First-principles data

Task: estimate the r2SCAN result for Cr2C (P-31m).
Answer: states at the Fermi level 0.27 per eV per atom

Q: What does r2SCAN give for WRh2 (Pnma)?
A: The states at the Fermi level is 0.49 per eV per atom.

Q: What does r2SCAN give for Ca2PdInO6 (P21/c)?
A: The states at the Fermi level is 0.47 per eV per atom.

Q: What does r2SCAN give for LiCoGa5 (P4/mmm)?
A: The states at the Fermi level is 0.34 per eV per atom.